First-principles data

DFT-r2SCAN run on MgLa3In12 in P4/mmm finished: lattice constant a = 4.743 Å, lattice constant c = 18.76 Å
DFT-r2SCAN run on In6As5Sb in C2 finished: lattice constant a = 6.188 Å, lattice constant b = 18.53 Å, lattice constant c = 6.187 Å
DFT-r2SCAN run on tetragonal Ag2Al5 in I4/mmm finished: lattice constant a = 2.857 Å, lattice constant c = 27.85 Å
r2SCAN+rVV10 run on 2H-tungsten(IV) telluride, titanium-for-tungsten substitution, 5.56% Ti doping finished: lattice constant a = 3.553 Å, lattice constant c = 14.13 Å, mean distance from the doped site to its 6 nearest neighbours = 2.739 Å, change in volume per atom = 0.171 %
DFT-r2SCAN run on trigonal Ta2V2CN3 in P3m1 finished: lattice constant a = 3.142 Å, lattice constant c = 11.27 Å
DFT-r2SCAN run on InAl4PSb4 in I-4 finished: lattice constant a = 9.630 Å, lattice constant c = 6.102 Å
DFT-HSE06 run on trigonal BeZnTe2 in P3m1 finished: lattice constant a = 4.149 Å, lattice constant c = 6.873 Å
DFT-r2SCAN run on orthorhombic Ru2IrCo3 in Amm2, indium-for-ruthenium substitution (site 1 of 2), sublattice concentration 1/12 finished: lattice constant a = 4.183 Å, lattice constant b = 2.670 Å, lattice constant c = 13.43 Å, mean distance from the doped site to its 12 nearest neighbours = 2.664 Å, change in volume per atom = 1.258 %